{"formula": "Co6Nb4Ta3", "sg": "R-3m, no. 166", "case": "biaxial ε∥ = +0.75%, (0001) plane", "xc": "r2SCAN", "volume [Å³/atom]": 14.2}
{"formula": "Mg2BaP2O8", "sg": "P-3, no. 147", "case": "biaxial ε∥ = -3%, (0001) plane", "xc": "SevenNet-0 (machine-learned potential)", "energy relative to the unstrained cell [meV/atom]": 9.325, "mean in-plane stress, positive in tension [GPa]": -3.119}
{"formula": "ZnY3N", "sg": "P4/mmm, no. 123", "xc": "PBEsol", "lowest optical phonon at the zone centre (negative if imaginary) [cm⁻¹]": 105.6}
{"formula": "ZnLiRbTe2", "sg": "I-4m2, no. 119", "xc": "PBEsol", "static dielectric constant": 11.4}
{"formula": "β-MoSi2", "sg": "P6222, no. 180", "case": "[11-20] axis strained uniaxially by -1%", "xc": "PET-MAD-S 1.6 (machine-learned potential)", "energy relative to the unstrained cell [meV/atom]": 1.320, "uniaxial stress, positive in tension [GPa]": -3.256}
{"formula": "ordered Cs0.75Na0.25Se", "sg": "Immm, no. 71", "xc": "SevenNet-l3i5 (machine-learned potential)", "formation energy [eV/atom]": -0.92}
{"formula": "Sn2Co2Au", "sg": "Pmma, no. 51", "xc": "LDA", "remark": "doubtful: it includes the strain energy of another functional's geometry", "formation energy [eV/atom]": -0.08}
{"formula": "InMn2W", "sg": "P4/mmm, no. 123", "xc": "PBEsol", "lattice constant a [Å]": 3.028, "lattice constant c [Å]": 6.114, "density [g/cm³]": 12.10, "mean distance to the nearest neighbour [Å]": 2.585}